DFT results

## Ca2InH2 [I4/mmm, No. 139]
PBEsol results
magnetic moment: 0.1 μB per atom

## ordered Hf0.5Zr0.5O2 [Pc, No. 7]
r²SCAN results
magnetic moment: 0.0 μB per atom